Calculated properties

crystal  system  method  aluminum-nitrogen distance in the activated complex (bond being broken) [Å]  TS imaginary mode frequency with a frozen slab (absolute value) [cm-1]  net QTAIM charge on the adsorbate in the transition state [e]  zero-point vibrational energy correction to the forward reaction barrier [eV]
reaction Al(iPr-amd)(CH3)2* → Al(CH3)2* + iPr-amd* on Al/Cu-terminated η2-CuAl(001) (axes b < c < a)  iPr-amd: N,N'-diisopropylacetamidinate  rev-vdW-DF2  2.48  59  -0.50  0.02